Simulation summary

Task: estimate the HSE06+D3 result for Al4GaInSe6 [Cm, No. 8].
Answer: calculated lowest direct band-gap energy E_dir 2.515 eV

Task: estimate the MGGAC result for Pt2HfSe6 [C2/m, No. 12].
Answer: calculated lowest direct band-gap energy E_dir 1.460 eV